Calculated properties

With LDA (VWN), we obtain for MnFePtNi9 (P4mm) a density of states within about 0.4 eV of the Fermi energy of 1.285 states/eV per atom, a spin polarization ratio near the Fermi energy of -21.33 % and a highest spin magnetic moment among all atomic sites of 2.981 Bohr magnetons. Calculations on Cu4Zr6ScY (Pmm2) with r²SCAN+D3(BJ)-ATM yield a density of states within about 0.4 eV of the Fermi energy of 0.893 states/eV per atom. With r²SCAN, we obtain for Cu4SiGeTe6 (Cm) (-2.4% biaxial strain in the (100) plane, other dimensions held) a density of states within about 0.4 eV of the Fermi energy of 0.186 states/eV per atom, an E_strain of 13.68 meV/atom and a mean in-plane stress σ∥ (positive = tensile) of -3.682 GPa. Calculations on Ga3Al5N7P (P3m1) (+0.75% shear strain between [1-100] and [0001]) with GGA-PBEsol yield a density of states within about 0.4 eV of the Fermi energy of 0.066 states/eV per atom, an E_strain of 0.159 meV/atom and a tangential stress of 0.571 GPa. With BLYP, we obtain for ZrCrN2 (C2/m) (spins up-up-down) a density of states within about 0.4 eV of the Fermi energy of 0.498 states/eV per atom, a spin polarization ratio near the Fermi energy of 4.57 %, a highest spin magnetic moment among all atomic sites of 2.515 Bohr magnetons and a total energy with respect to the solution started from parallel spins of 106.2 meV per Cr atom. With r²SCAN, we obtain for Pt3Pd3Cr2 (Fmmm) (spins alternating (010) planes) a density of states within about 0.4 eV of the Fermi energy of 1.192 states/eV per atom and a highest spin magnetic moment among all atomic sites of 3.354 Bohr magnetons. With HSE06+D3(BJ), we obtain for Ta4Sn4TeSe3 (I4mm) (+2% biaxial strain in the (001) plane, other dimensions held) a density of states within about 0.4 eV of the Fermi energy of 0.335 states/eV per atom and a mean in-plane stress σ∥ (positive = tensile) of 3.548 GPa. Calculations on CuAu2 (Fmmm) (I4mm order) with LAK yield a density of states within about 0.4 eV of the Fermi energy of 0.267 states/eV per atom. With r²SCAN, we obtain for Ti7ZrN4 (Amm2) (+2.4% uniaxial strain along [100]) a density of states within about 0.4 eV of the Fermi energy of 0.494 states/eV per atom, an E_strain of 8.420 meV/atom and a uniaxial stress (tension positive) of 8.705 GPa. With LAK, we obtain for Pb4Sn5Si3 (P3m1) (at 1 GPa) a density of states within about 0.4 eV of the Fermi energy of 0.167 states/eV per atom. With HSE, we obtain for TiRh10Ge5 (Pm) a density of states within about 0.4 eV of the Fermi energy of 0.335 states/eV per atom. Calculations on SnMn2YSi (I4mm) (-1% uniaxial strain along [110]) with r²SCAN yield a density of states within about 0.4 eV of the Fermi energy of 0.490 states/eV per atom and a highest spin magnetic moment among all atomic sites of 2.610 Bohr magnetons. Calculations on TiHf5C2N4 (C2/m) (+1% biaxial strain in the (001) plane) with GGA-PBEsol yield a density of states within about 0.4 eV of the Fermi energy of 0.281 states/eV per atom, an E_strain of 4.343 meV/atom and a mean in-plane stress σ∥ (positive = tensile) of 6.108 GPa. With OFR2, we obtain for BiIrZr6Sb (P-6) a density of states within about 0.4 eV of the Fermi energy of 0.817 states/eV per atom. With HSE, we obtain for Nb5Ba2O9 (P4/mmm) (+1% biaxial strain in the (001) plane) a density of states within about 0.4 eV of the Fermi energy of 0.116 states/eV per atom, an E_strain of 3.590 meV/atom and a mean in-plane stress σ∥ (positive = tensile) of 4.318 GPa. Calculations on Al8AuPd7 (Cm) with AM05 yield a density of states within about 0.4 eV of the Fermi energy of 0.372 states/eV per atom.